Computed values

r2SCAN+U predicts that Cr2 Cu1 Ni1 O8 (space group #12) has a volume of 11.8 Å³ per atom.

DFT-r2SCAN gives Ca2 Mg1 O6 Pt1 (space group #12) a quadrupole coupling size (Mg) of 1.21 MHz and a highest NQR line (Mg) of 0.359 MHz.

DFT-r2SCAN gives Cs2 Nb6 O18 Ti1 (space group #164) a hole mass (in the ab plane) of 4.5 m_e and a hole mass (along c) of 13 m_e.

DFT-r2SCAN gives C3 Mo1 Ti3 (space group #63) a nearest neighbours (Ti–C) of 2.06 Å and a nearest neighbours (Mo–C) of 2.17 Å.